Simulation summary

Task: estimate the DFT-r2SCAN result for VInRbO<sub>4</sub> in Imm2, orthorhombic.
Answer: calculated k-mesh bandgap (can be wider than the actual bandgap, values under 0.1 eV given as 0) 0.20 eV

Q: What does PBE+U give for VCdAgF<sub>6</sub> in P-31c, trigonal?
A: The calculated k-mesh bandgap (can be wider than the actual bandgap, values under 0.1 eV given as 0) is 1.87 eV.

Q: What does DFT-PBE give for Lu4NiAl12 in Im-3m?
A: The calculated k-mesh bandgap (can be wider than the actual bandgap, values under 0.1 eV given as 0) is 0.00 eV.

Task: estimate the PBE+U result for Co<sub>5</sub>LiO<sub>8</sub> in Pmna, orthorhombic.
Answer: calculated k-mesh bandgap (can be wider than the actual bandgap, values under 0.1 eV given as 0) 0.84 eV

Q: What does DFT-r2SCAN give for V2AlO5 in Cmcm?
A: The calculated k-mesh bandgap (can be wider than the actual bandgap, values under 0.1 eV given as 0) is 0.34 eV.

Task: estimate the DFT-r2SCAN result for SrV2F10 in C2.
Answer: calculated k-mesh bandgap (can be wider than the actual bandgap, values under 0.1 eV given as 0) 0.91 eV

Q: What does DFT-r2SCAN give for Cr<sub>2</sub>Lu<sub>2</sub>O<sub>7</sub> in I4<sub>1</sub>/amd, tetragonal?
A: The calculated k-mesh bandgap (can be wider than the actual bandgap, values under 0.1 eV given as 0) is 0.00 eV.

Task: estimate the DFT-r2SCAN result for CrCu<sub>2</sub>P<sub>2</sub>O<sub>8</sub> in P-1, triclinic.
Answer: calculated k-mesh bandgap (can be wider than the actual bandgap, values under 0.1 eV given as 0) 0.26 eV